Crystal; Space group; Case; Method; Remark; Migration barrier (within the (001) plane) [eV]; Upper bound on the migration barrier (in all three dimensions) [eV]; Solution energy at the highest saddle (against bulk Zn) [eV]
TaN; P-6m2, #187; Zn interstitial migration; r2SCAN; not checked against measurements; 2.95; 4.49; 12.67